GAM gives the (110) surface of HfTa4C5 (I4/mmm) (8.9 Å film) an electron work function of 3.31 eV. HSE06 gives lead-site sodium (Na_{Pb}) in lead oxide (PbO₂) (Pnma, No. 62) (1 out of 8) (remark: doubtful: the cell isn't fully relaxed) a substitutional energy of 5.89 eV. r2SCAN+rVV10+SOC predicts that tin-site lead (Pb_{Sn}) in Ba-In-Ir-Sn compound BaIn₂Ir₄Sn₄ (I4̄2m, No. 121) (1 out of 12) has a calculated occupied-unoccupied gap of 0.000 eV. LDA predicts that a (100) film of CaScTaIr2 (about 9 Å thick, with Rh for the outermost Ir) has a D(E) averaged from about 0.2 eV below to about 0.2 eV above EF of 0.848 states/eV per atom and a maximum local spin moment of 0.003 μB.